{"formula": "Sc5HfIn4 intermetallic", "sg": "No. 123", "xc": "r2SCAN meta-GGA", "nearest neighbours (Sc–In) [Å]": 3.12, "nearest neighbours (Hf–Hf) [Å]": 3.18, "nearest neighbours (Sc–Sc) [Å]": 3.18}
{"formula": "K2LaPrS4 (potassium lanthanum praseodymium sulfide)", "sg": "No. 10", "xc": "r²SCAN+rVV10", "nearest neighbours (Pr–S) [Å]": 2.88, "nearest neighbours (La–S) [Å]": 2.90, "nearest neighbours (K–S) [Å]": 3.21}
{"formula": "Bi2Po3", "sg": "R-3m", "xc": "r²SCAN+rVV10", "nearest neighbours (Bi–Po) [Å]": 3.15}
{"formula": "YAu2In", "sg": "P63/mmc", "xc": "r2SCAN meta-GGA", "nearest neighbours (Au–Au) [Å]": 2.85, "nearest neighbours (Au–In) [Å]": 2.85, "nearest neighbours (Y–Au) [Å]": 3.07}
{"formula": "K3Na4Hg4", "sg": "Immm", "xc": "r2SCAN meta-GGA", "nearest neighbours (Hg–Hg) [Å]": 2.94, "nearest neighbours (Na–Hg) [Å]": 3.19, "nearest neighbours (K–Hg) [Å]": 3.62}
{"formula": "K2CuU3S8 (potassium copper uranium sulfide)", "sg": "No. 160", "xc": "r²SCAN+rVV10", "nearest neighbours (Cu–S) [Å]": 2.29, "nearest neighbours (U–S) [Å]": 2.63, "nearest neighbours (K–S) [Å]": 3.02}
{"formula": "CsHIBr", "sg": "No. 6", "xc": "r²SCAN+rVV10", "nearest neighbours (H–Br) [Å]": 1.62, "nearest neighbours (H–I) [Å]": 2.02, "nearest neighbours (Cs–Br) [Å]": 3.72}
{"formula": "RaSrAl4O8 (radium strontium aluminum oxide)", "sg": "No. 44", "xc": "r2SCAN meta-GGA", "nearest neighbours (Al–O) [Å]": 1.75, "nearest neighbours (Sr–O) [Å]": 2.55, "nearest neighbours (Ra–O) [Å]": 2.87}
{"formula": "PbHSe", "sg": "P21/c", "xc": "r²SCAN+rVV10", "nearest neighbours (H–H) [Å]": 0.75, "nearest neighbours (Pb–Se) [Å]": 2.80}
{"formula": "Ti4Se5S", "sg": "No. 12", "xc": "r2SCAN meta-GGA", "nearest neighbours (Ti–S) [Å]": 2.37, "nearest neighbours (Ti–Se) [Å]": 2.53}
{"formula": "LiGaSnSe4 (lithium gallium tin selenide)", "sg": "No. 82", "xc": "r²SCAN+rVV10", "nearest neighbours (Ga–Se) [Å]": 2.41, "nearest neighbours (Sn–Se) [Å]": 2.54, "nearest neighbours (Li–Se) [Å]": 2.55}
{"formula": "Mn3Fe8Si5 (manganese iron silicide)", "sg": "No. 221", "xc": "r2SCAN meta-GGA", "nearest neighbours (Fe–Si) [Å]": 2.36, "nearest neighbours (Mn–Fe) [Å]": 2.41}
{"formula": "Li2CaIrCl8 (lithium calcium iridium chloride)", "sg": "No. 2", "xc": "r²SCAN+rVV10", "nearest neighbours (Ir–Cl) [Å]": 2.31, "nearest neighbours (Li–Cl) [Å]": 2.32, "nearest neighbours (Ca–Cl) [Å]": 2.67}
{"formula": "Ca3GaAlGe2", "sg": "Imm2", "xc": "r2SCAN meta-GGA", "nearest neighbours (Ga–Al) [Å]": 2.45, "nearest neighbours (Al–Ge) [Å]": 2.50, "nearest neighbours (Ga–Ge) [Å]": 2.50, "nearest neighbours (Ca–Ge) [Å]": 3.11, "nearest neighbours (Ca–Ga) [Å]": 3.13}
{"formula": "Sc5Ir6Ga intermetallic", "sg": "No. 71", "xc": "r2SCAN meta-GGA", "nearest neighbours (Sc–Ir) [Å]": 2.70, "nearest neighbours (Ir–Ga) [Å]": 2.73}
{"formula": "MgTi5O10", "sg": "P21/m", "xc": "r²SCAN+U", "nearest neighbours (Ti–O) [Å]": 1.82, "nearest neighbours (Mg–O) [Å]": 2.00}
{"formula": "Sr2PtAuIn4 intermetallic", "sg": "No. 38", "xc": "r2SCAN meta-GGA", "nearest neighbours (Pt–In) [Å]": 2.79, "nearest neighbours (Au–In) [Å]": 2.84, "nearest neighbours (Sr–Pt) [Å]": 3.15, "nearest neighbours (Sr–Au) [Å]": 3.19}
{"formula": "MgV6Ge6 (magnesium vanadium germanide)", "sg": "No. 191", "xc": "r2SCAN meta-GGA", "nearest neighbours (Mg–Ge) [Å]": 2.58, "nearest neighbours (V–V) [Å]": 2.59, "nearest neighbours (V–Ge) [Å]": 2.60}
{"formula": "YBi3Ru4O14 (yttrium bismuth ruthenium oxide)", "sg": "No. 166", "xc": "r2SCAN meta-GGA", "nearest neighbours (Ru–O) [Å]": 1.99, "nearest neighbours (Y–O) [Å]": 2.16, "nearest neighbours (Bi–O) [Å]": 2.25}
{"formula": "Rb4Pm3HoS8 (rubidium promethium holmium sulfide)", "sg": "No. 166", "xc": "r²SCAN+rVV10", "nearest neighbours (Ho–S) [Å]": 2.77, "nearest neighbours (Pm–S) [Å]": 2.83, "nearest neighbours (Rb–S) [Å]": 3.30}
{"formula": "La2FePd3As4", "sg": "P-4m2", "xc": "r2SCAN meta-GGA", "nearest neighbours (Pd–As) [Å]": 2.51, "nearest neighbours (Fe–As) [Å]": 2.55, "nearest neighbours (La–As) [Å]": 3.29}
{"formula": "Ni2RhSb (nickel rhodium antimonide)", "sg": "No. 119", "xc": "r2SCAN meta-GGA", "nearest neighbours (Ni–Ni) [Å]": 2.65, "nearest neighbours (Ni–Rh) [Å]": 2.65, "nearest neighbours (Ni–Sb) [Å]": 2.65}
{"formula": "BaTb2ZnO5", "sg": "Pnma", "xc": "r2SCAN meta-GGA", "nearest neighbours (Zn–O) [Å]": 1.97, "nearest neighbours (Tb–O) [Å]": 2.30, "nearest neighbours (Ba–O) [Å]": 2.70}
{"formula": "Ca3Ge4 (calcium germanide)", "sg": "No. 176", "xc": "r2SCAN meta-GGA", "nearest neighbours (Ge–Ge) [Å]": 2.49, "nearest neighbours (Ca–Ge) [Å]": 2.98}
{"formula": "C12H8Br2HgN4", "sg": "P-1", "xc": "r²SCAN+rVV10", "nearest neighbours (C–H) [Å]": 1.08, "nearest neighbours (C–N) [Å]": 1.16, "nearest neighbours (C–C) [Å]": 1.38, "nearest neighbours (Hg–Br) [Å]": 2.48}
{"formula": "Ga4Sb3As", "sg": "I-42m", "xc": "r²SCAN+rVV10", "nearest neighbours (Ga–As) [Å]": 2.47, "nearest neighbours (Ga–Sb) [Å]": 2.63}
{"formula": "BaLaIn2Sn2 intermetallic", "sg": "No. 164", "xc": "r2SCAN meta-GGA", "nearest neighbours (In–Sn) [Å]": 2.90, "nearest neighbours (La–Sn) [Å]": 3.32, "nearest neighbours (Ba–In) [Å]": 3.54}
{"formula": "TlInCl2 (thallium indium chloride)", "sg": "No. 38", "xc": "r²SCAN+rVV10", "nearest neighbours (In–Cl) [Å]": 2.70, "nearest neighbours (Tl–Cl) [Å]": 3.08}
{"formula": "Mg30ZnTiO32 (magnesium zinc titanium oxide)", "sg": "No. 123", "xc": "r²SCAN+U", "nearest neighbours (Mg–O) [Å]": 2.05, "nearest neighbours (Zn–O) [Å]": 2.12, "nearest neighbours (Ti–O) [Å]": 2.17}
{"formula": "Mn5Fe3 intermetallic", "sg": "No. 65", "xc": "r2SCAN meta-GGA", "nearest neighbours (Fe–Fe) [Å]": 2.48, "nearest neighbours (Mn–Mn) [Å]": 2.55}
{"formula": "MgFeRu2C", "sg": "P4/mmm", "xc": "r2SCAN meta-GGA", "nearest neighbours (Fe–C) [Å]": 1.91, "nearest neighbours (Ru–C) [Å]": 2.03, "nearest neighbours (Mg–Ru) [Å]": 2.79}
{"formula": "SrBiO2(NO3)", "sg": "No. 8", "xc": "r2SCAN meta-GGA", "nearest neighbours (N–O) [Å]": 1.25, "nearest neighbours (Bi–O) [Å]": 2.18, "nearest neighbours (Sr–O) [Å]": 2.48}